DFT results

monoclinic strontium silver tin fluoride (SrAg₂SnF₈) (P2/m)
functional: r²SCAN
ΔE_f: -2.56 eV per atom

Y3ZnAl2 (P-3m1)
functional: r²SCAN
ΔE_f: -0.43 eV per atom

tetragonal RuCu₂GdSr₂O₈ (P4/mbm)
functional: r²SCAN
ΔE_f: -2.13 eV per atom

monoclinic calcium yttrium vanadium oxide (CaYV₂O₆) (P2₁)
functional: r²SCAN+U
ΔE_f: -3.13 eV per atom

monoclinic cesium sodium manganese bromide (CsNaMn₂Br₆) (C2/c)
functional: r²SCAN+U+rVV10
ΔE_f: -1.49 eV per atom

delafossite CrAgO₂ (R-3m)
functional: r²SCAN+U
ΔE_f: -1.65 eV per atom

orthorhombic strontium tin sulfide (SrSnS₂) (Pmc2₁)
functional: r²SCAN+rVV10
ΔE_f: -1.49 eV per atom

Pd4InAl3 (R3)
functional: r²SCAN
ΔE_f: -0.79 eV per atom

tetragonal Cu₄SrSbP₂ (P4/mmm)
functional: r²SCAN
ΔE_f: -0.39 eV per atom

monoclinic TaFe₂Pd₈ intermetallic (C2/m)
functional: r²SCAN
ΔE_f: -0.26 eV per atom

orthorhombic YHfZn₄ intermetallic (Pmmm)
functional: r²SCAN
ΔE_f: -0.32 eV per atom

Mo4Ir5Zn (P4/mmm)
functional: r²SCAN
ΔE_f: -0.32 eV per atom